Task: estimate the DFT (PBEsol) result for CsKO2 (space group C2/c).
Answer: formation energy -1.1 eV/atom

Task: estimate the r²SCAN+rVV10 result for TiHfSSe₃ (space group No. 156).
Answer: formation energy -1.5 eV/atom

Q: What does PET-MAD-S 1.6 (machine-learned potential) give for InAlPSb (space group No. 160)?
A: The formation energy is -0.3 eV/atom.

Q: What does hybrid DFT (HSE06) give for MgCd₂Se₃ (space group No. 186) (remark: doubtful: it includes the strain energy of another functional's geometry)?
A: The formation energy is -1.0 eV/atom.

Task: estimate the SCAN result for Ti4TaRu3Al2 (space group P4mm) (remark: doubtful: it includes the strain energy of another functional's geometry).
Answer: formation energy -0.6 eV/atom

Q: What does OFR2 give for InAuNiSn (space group No. 156)?
A: The formation energy is -0.2 eV/atom.

Task: estimate the MACE-MPA-0 (machine-learned potential) result for LiAgB2Se4 (space group I-4).
Answer: formation energy -0.3 eV/atom

Q: What does AM05 give for TaVCu₆Zn₄ (space group No. 139) (remark: doubtful: it includes the strain energy of another functional's geometry)?
A: The formation energy is 0.0 eV/atom.